First-principles data

Task: estimate the HSE06 result for free-standing 2H-MoSe2 monolayer with an adsorbed Br atom (remark: such sites, shapes and spins missed their lab check).
Answer: out-of-plane height of Br above the monolayer's outer atomic plane in the 0 charge state 2.68 Å, Bader (QTAIM) charge of the Br atom, q = 0 -0.30 e, net spin polarization N_↑ − N_↓ in the -1 charge state 0.0 μ_B, d(Br–Se) to the nearest neighbour at q = -1 3.25 Å, out-of-plane height of Br above the monolayer's outer atomic plane in the -1 charge state 2.66 Å and Bader (QTAIM) charge of the Br atom, q = -1 -0.69 e